Calculated properties

NaYVO4 (P-42_1m) was studied in derived from the RPA on the spins' coupling (on r2SCAN+U's orbitals), where its RPA energy of the ferromagnetic state relative to the most stable antiparallel order equals 45 meV per magnetic atom.